When TiSn2S3Se3 [P3m1] is calculated with PET-OMat-S+D3(BJ) (machine-learned potential), the lowest optical phonon at the zone centre (negative if imaginary) is 22.34 cm⁻¹.
We ran MACE-MPA-0 (machine-learned potential) on CrKO3Sb [Imm2] (remark: doubtful: it relaxed to a cell whose proportions differ from the given one's by over 8%) and found that its lowest optical phonon at the zone centre (negative if imaginary) is -237.0 cm⁻¹.
We ran DFT (PBE) on BaS [P63/mmc] and found that its lowest optical phonon at the zone centre (negative if imaginary) is 46.54 cm⁻¹.
When zincblende AlP ([110]–[001] shear strain: +3.38%) is calculated with PET-OMAD-S (machine-learned potential), the lowest optical phonon at the zone centre (negative if imaginary) is 427.9 cm⁻¹.
We ran DFT (PBE) on BaO6SrTi2 [P4mm] (uniaxial [100] strain of +1.2%) and found that its lowest optical phonon at the zone centre (negative if imaginary) is -173.0 cm⁻¹.
When NaLaTi2O6 [I-42m] is calculated with DFT (PBEsol), the lowest optical phonon at the zone centre (negative if imaginary) is -63.69 cm⁻¹, the mean electronic relative permittivity is 6.609, the long-wavelength refractive index (mean over directions) is 2.571 and the birefringence (extraordinary less ordinary index) is 0.023.
When hcp Al (-1.6% isotropic strain within the (0001) plane) is calculated with SevenNet-l3i5 (machine-learned potential), the lowest optical phonon at the zone centre (negative if imaginary) is 125.5 cm⁻¹.
When CdI2-type Br2Mg [P-3m1] (+1% isotropic strain within the (0001) plane) is calculated with PBE+D3(BJ), the lowest optical phonon at the zone centre (negative if imaginary) is 93.61 cm⁻¹, the mean electronic relative permittivity is 3.411 and the long-wavelength refractive index (mean over directions) is 1.847.